First-principles data

Boltzmann equation in r²SCAN+rVV10 gives tetragonal Ga4GeSb2Te [I-42m] a ratio of coherence conductivity κc to total lattice thermal conductivity κL at 300 K (BTE with the r2SCAN functional) of 0.82 %, a maximum-to-minimum directional phonon thermal conductivity ratio at 300 K from vdW-corrected r²SCAN of 1.14, a κ_lat along the lowest-conductivity axis (T = 300 K, r2SCAN+rVV10) of 12.33 W m-1 K-1, a mode-averaged phonon linewidth normalized by frequency at 300 K in r2SCAN with van der Waals corrections of 0.8 % and a r2SCAN BTE lattice thermal conductivity at 300 K, averaged over x, y and z of 13.46 W m-1 K-1.